TaMoSSe₃ (No. 156); PBEsol; density of states within about 0.2 eV of the Fermi level 0.444 states/eV per atom
ZrSi5C5Sn (Cm); PBEsol; energy of formation 0.10 eV/atom
ZrMoMn₂Ru₄ (No. 166); PBEsol; lattice constant a 4.332 Å; lattice constant c 21.31 Å; density 10.09 g/cm³; mean distance to the nearest neighbour 2.600 Å; shortest distance from Mn to its first shell of neighbours 2.590 Å; longest distance from Mn to its first shell of neighbours 3.072 Å
InSbSe₂Te, free-standing 2D crystal, in the BiSbSe₂Te lattice; PBE0@PBE; calculated band gap 1.70 eV
TlAlAs₂ (No. 123); PET-MAD-S 1.6 (machine-learned potential); lowest optical phonon at the zone centre (negative if imaginary) 32.54 cm⁻¹
Mg₄SSe₃ (No. 156); r²SCAN; energy of formation -1.51 eV/atom
Mo2SeTe3 (P3m1), -0.5% biaxial strain in the (0001) plane; rev-vdW-DF2; energy relative to the unstrained cell 0.683 meV/atom; mean in-plane stress, positive in tension -0.858 GPa
TaW4CN4 (P-6m2), +3% biaxial strain in the (0001) plane; r²SCAN (remark: doubtful: the k-mesh, or the interpolation on it, may be too coarse); density of states within about 0.2 eV of the Fermi level 0.403 states/eV per atom
rutile tantalum(IV) oxide; vdW-DF-cx; density of states within about 0.2 eV of the Fermi level 0.407 states/eV per atom
antiperovskite MgCNi₃; RPBE; volume 11.4 Å³/atom
CdNiSe₂ (No. 160), (0001)-plane biaxial strain: +0.8%; PET-OMat-S (machine-learned potential); energy relative to the unstrained cell 0.793 meV/atom; mean in-plane stress, positive in tension 0.660 GPa
PbCaTi₂O₆ (No. 123), 4.5 GPa; r2SCAN+rVV10; calculated smallest direct gap 2.548 eV